First-principles data

Formula  Space group  Functional  Result
Cs$_{4}$BaU$_{3}$S$_{12}$  Im$\bar{3}$m, No. 229  r2SCAN+rVV10  barycentre of the filled part of the U 5f band referenced to the valence band edge E$_{v}$ -1.51 eV; number of electrons in occupied 3p states per S atom 4.5; barycentre of the filled part of the S 3p band referenced to the valence band edge E$_{v}$ -1.90 eV
Fr$_{3}$PaTe$_{8}$  I$\bar{4}$2m, No. 121  r2SCAN+rVV10  barycentre of the filled part of the Te 5p band referenced to the valence band edge E$_{v}$ -2.15 eV
Cs2AgCeCl6  Fm-3m  r2SCAN+U  barycentre of the filled part of the Ce 4f band referenced to the valence band edge E$_{v}$ -0.20 eV; number of electrons in occupied 3p states per Cl atom 5.6; barycentre of the filled part of the Cl 3p band referenced to the valence band edge E$_{v}$ -3.23 eV
RbCrP$_{2}$Se$_{7}$  C2, No. 5  r2SCAN+rVV10  barycentre of the filled part of the Se 4p band referenced to the valence band edge E$_{v}$ -2.38 eV
CsK$_{2}$AlAs$_{2}$  Ibam, No. 72  r2SCAN+rVV10  barycentre of the filled part of the As 4s band referenced to the valence band edge E$_{v}$ -9.69 eV; number of electrons in occupied 4p states per As atom 4.4; barycentre of the filled part of the As 4p band referenced to the valence band edge E$_{v}$ -1.43 eV
Na3Mn2US6  C2/m  r²SCAN  barycentre of the filled part of the S 3p band referenced to the valence band edge E$_{v}$ -2.51 eV
Tl$_{2}$HgCl$_{2}$  Cmcm, No. 63  r2SCAN+rVV10  barycentre of the filled part of the Cl 3p band referenced to the valence band edge E$_{v}$ -3.02 eV
CdSn$_{3}$I$_{6}$Br$_{2}$  C2/m, No. 12  r2SCAN+rVV10  barycentre of the filled part of the I 5p band referenced to the valence band edge E$_{v}$ -2.21 eV; number of electrons in occupied 4p states per Br atom 5.4; barycentre of the filled part of the Br 4p band referenced to the valence band edge E$_{v}$ -2.75 eV
LiCeCuP2  P3m1  r²SCAN  barycentre of the filled part of the P 3p band referenced to the valence band edge E$_{v}$ -2.15 eV
CrAsSe3  Pnma  r2SCAN+rVV10  barycentre of the filled part of the Se 4p band referenced to the valence band edge E$_{v}$ -3.01 eV
Mn$_{2}$GaCr$_{3}$Se$_{8}$  R$\bar{3}$m, No. 166  r²SCAN  barycentre of the filled part of the Cr 3d band referenced to the valence band edge E$_{v}$ -2.30 eV; number of electrons in occupied 4p states per Se atom 4.7; barycentre of the filled part of the Se 4p band referenced to the valence band edge E$_{v}$ -2.96 eV
AgCuIn$_{2}$Te$_{2}$Se$_{2}$  C2, No. 5  r2SCAN+rVV10  barycentre of the filled part of the Se 4p band referenced to the valence band edge E$_{v}$ -3.38 eV
Sr$_{2}$CeHgS$_{5}$  Cmc2$_{1}$, No. 36  r2SCAN+rVV10  barycentre of the filled part of the S 3p band referenced to the valence band edge E$_{v}$ -1.94 eV
Rb$_{2}$GeTe$_{3}$  C2/m, No. 12  r2SCAN+rVV10  barycentre of the filled part of the Te 5s band referenced to the valence band edge E$_{v}$ -10.08 eV; number of electrons in occupied 5p states per Te atom 4.6; barycentre of the filled part of the Te 5p band referenced to the valence band edge E$_{v}$ -1.40 eV
Li$_{2}$AgUBr$_{8}$  P$\bar{1}$, No. 2  r2SCAN+U  barycentre of the filled part of the Br 4p band referenced to the valence band edge E$_{v}$ -2.15 eV
KLaMgBr$_{6}$  P$\bar{3}$1c, No. 163  r2SCAN+rVV10  barycentre of the filled part of the Br 4p band referenced to the valence band edge E$_{v}$ -0.99 eV